DFT results

| Compound | Space group | System | Functional | Remark | Result |
|---|---|---|---|---|---|
| GaTa | Cmmm | +3% uniaxial strain along [010], other dimensions held | MACE-MPA-0 (machine-learned potential) | - | strain energy 9.763 meV per atom; uniaxial stress (tension positive) 5.982 GPa |
| HfZrO₄ (HZO) | Cmmm, no. 65 | +3% isotropic strain within the (001) plane | PBE | - | strain energy 22.81 meV per atom; average in-plane stress (σxx + σyy)/2 (tensile > 0) 9.121 GPa |
| Li2Ag3 | I4/mmm | +2.4% biaxial strain in the (001) plane | PBEsol | - | strain energy 3.007 meV per atom; average in-plane stress (σxx + σyy)/2 (tensile > 0) 1.339 GPa |
| TiPtAl₂ | Fm3̄m, no. 225 | uniaxial strain ε = +1% along [110] | CHGNet 0.3.0 (machine-learned potential) | - | strain energy -2.382 meV per atom; uniaxial stress (tension positive) -2.015 GPa |
| CuPt-ordered InGaAs₂ | - | -0.5% isotropic strain within the (0001) plane | PBEsol | - | strain energy 0.650 meV per atom; average in-plane stress (σxx + σyy)/2 (tensile > 0) -0.683 GPa |
| Pb₂HfTiO₆ | I4mm, no. 107 | -2% isotropic strain within the (100) plane | PET-OMAD-S+D3(BJ) (machine-learned potential) | - | strain energy 8.590 meV per atom; average in-plane stress (σxx + σyy)/2 (tensile > 0) -5.527 GPa |
| PbHfO₃ (lead hafnate) | Amm2, no. 38 | +2.4% biaxial strain in (100), no Poisson relaxation | MACE-MPA-0 (machine-learned potential) | - | strain energy 15.66 meV per atom; average in-plane stress (σxx + σyy)/2 (tensile > 0) 6.483 GPa |
| Mg₂ZnO₃ | P3̄m1, no. 164 | +2.4% biaxial strain in (0001), no Poisson relaxation | rigid-ion Morse (force field) | - | strain energy 13.30 meV per atom; average in-plane stress (σxx + σyy)/2 (tensile > 0) 8.949 GPa |
| Co₃S₄ (tricobalt tetrasulfide) | Fd3̄m, no. 227 | +2.25% biaxial strain in (001), no Poisson relaxation | MACE-MPA-0 (machine-learned potential) | - | strain energy 11.96 meV per atom; average in-plane stress (σxx + σyy)/2 (tensile > 0) 5.560 GPa |
| MnFeBr₄ | - | two-dimensional structure, uniaxial strain of +4% in the sheet plane, transverse to the shortest primitive vector | r2SCAN | doubtful: it includes the strain energy of another functional's geometry | strain energy -24.76 meV per atom |
| MgZnO₂ | Cm, no. 8 | uniaxial strain ε = -2% along [100] | PET-OMat-S (machine-learned potential) | - | strain energy 1.803 meV per atom; uniaxial stress (tension positive) -2.295 GPa |
| SiC (silicon carbide) | P3m1, no. 156 | +1.2% isotropic strain within the (101̄0) plane | PET-MAD-S 1.6 (machine-learned potential) | - | strain energy 4.429 meV per atom; average in-plane stress (σxx + σyy)/2 (tensile > 0) 5.735 GPa |
| TiGe2O6 | C2 | -1.5% uniaxial strain along [001] | PET-MAD-S 1.6 (machine-learned potential) | - | strain energy 0.548 meV per atom; uniaxial stress (tension positive) -0.790 GPa |
| cuprite-type silver oxide | - | -0.5% isotropic strain within the (001) plane | SCAN | - | strain energy 0.178 meV per atom; average in-plane stress (σxx + σyy)/2 (tensile > 0) -0.273 GPa |
| Ga3AlAs4 | P3m1 | +1.5% uniaxial strain along [0001] | GFN1-xTB (tight binding) | - | strain energy 1.720 meV per atom; uniaxial stress (tension positive) 1.554 GPa |
| AlGa₃O₆ | R3, no. 146 | +1.6% biaxial strain in (101̄0), no Poisson relaxation | PET-OMAD-S (machine-learned potential) | - | strain energy 7.214 meV per atom; average in-plane stress (σxx + σyy)/2 (tensile > 0) 7.368 GPa |
| Cd₄HgSe₅ | P3m1, no. 156 | -1.2% isotropic strain within the (0001) plane | r2SCAN | - | strain energy 2.437 meV per atom; average in-plane stress (σxx + σyy)/2 (tensile > 0) -1.000 GPa |
| In₄PAs₃ | Pmm2, no. 25 | -2.4% isotropic strain within the (001) plane | vdW-DF-cx | - | strain energy 7.713 meV per atom; average in-plane stress (σxx + σyy)/2 (tensile > 0) -1.887 GPa |
| HfZrSe₂Te₂ | - | two-dimensional structure, +1.5% uniaxial strain along the shortest lattice vector | PET-MAD-S 1.6 (machine-learned potential) | - | strain energy 1.652 meV per atom; uniaxial stress (tension positive) 0.806 N/m |
| SiGe | Cm, no. 8 | -3% biaxial strain in (010), no Poisson relaxation | PBEsol | doubtful | strain energy 26.34 meV per atom |
| In7P3Sb4 | Imm2 | +1% uniaxial strain along [100] | MACE-MPA-0 (machine-learned potential) | - | strain energy 0.540 meV per atom; uniaxial stress (tension positive) 0.545 GPa |
| Sn₃C₂Ge | P3m1, no. 156 | -1.2% isotropic strain within the (0001) plane | PBEsol | doubtful | strain energy 3.681 meV per atom |
| PtS2 | P-3m1 | +1.6% biaxial strain in the (0001) plane, other dimensions held | GFN1-xTB (tight binding) | - | strain energy 4.384 meV per atom; average in-plane stress (σxx + σyy)/2 (tensile > 0) 2.697 GPa |
| MgZnF4 | Cmmm | -2.25% biaxial strain in the (001) plane, other dimensions held | PET-OMAD-S (machine-learned potential) | - | strain energy 8.525 meV per atom; average in-plane stress (σxx + σyy)/2 (tensile > 0) -5.640 GPa |